Simulation summary

monoclinic niobium vanadium boride NbV7B8 in C2, monoclinic, ε_biax = +3% in the (001) plane by r2SCAN -> average volume per atom 9.8 Å³/atom
tetragonal CsRbH2Cl4 in I422, tetragonal, 1 GPa by HSE06+BSE -> binding energy of the first direct exciton 0.959 eV, energy of the lowest optically active exciton 5.858 eV, refractive index at 589 nm including excitonic effects 1.769